Simulation summary

a 6-layer stack of MoS2 in AbA BcB CaC BcB CaC AbA stacking, sites lettered from the bottom, anions in capitals
functional: optB86b-vdW
remark: not checked against measurements
mean electrostatic potential at layer 2's atoms minus layer 1's (from the bottom): -50.2 mV
mean electrostatic potential at layer 3's atoms minus layer 2's (from the bottom): -57.7 mV
mean electrostatic potential at layer 4's atoms minus layer 3's (from the bottom): 56.7 mV
mean electrostatic potential at layer 5's atoms minus layer 4's (from the bottom): -58.4 mV
mean electrostatic potential at layer 6's atoms minus layer 5's (from the bottom): -66.5 mV